DFT results

According to GGA-PBEsol, trigonal MgCd2S2Te [P3m1] has an average volume per atom of 27.1 A^3/atom.
According to r2SCAN+D3(BJ), monoclinic Ga2Al2N3Sb [C2] has a density of states N(E) averaged over approximately EF ± 0.2 eV of 0.034 states/eV per atom.
According to GGA-PBEsol, tetragonal LiInSe2 [P-4m2] has a lowest zone-centre optic mode frequency (negative when imaginary) of 58.19 cm⁻¹.
According to QSGW, tetragonal SrMg2Bi2 [I4/mmm] ((001) in-plane biaxial strain of +2%) (remark: doubtful: the step to a band edge, which was taken from another method's bands, may not hold here) has a theoretical electronic band gap of 0.28 eV.
At the GGA-PBEsol level, RbNaTeBr6 [P312] shows a bulk modulus of 9 GPa.
According to PET-OMat-S (machine-learned potential), monoclinic Cu2Ge4Sb5As [Cm] has a polycrystalline shear modulus in the Voigt-Reuss-Hill approximation of 20.12 GPa, an isotropic Young's modulus in the Voigt–Reuss–Hill (VRH) scheme of 52.96 GPa, a Γ-point frequency of the computational cell's topmost phonon branch of 231.6 cm⁻¹, a mixing energy relative to CuGe2As3 and CuGe2Sb3 in the Imm2 structure of 1.282 meV atom⁻¹, a ν_VRH of 0.316 and a polycrystalline longitudinal sound velocity of 3.687 km/s.
At the HSE level, orthorhombic ScGa3InN5 [Imm2] shows an average bond length from Ga to its 6 closest atoms of 2.166 Å.
According to r²SCAN, tetragonal Ca2NiAuN [P4/mmm] has a bulk resistivity at room temperature of 16.5 uOhm cm.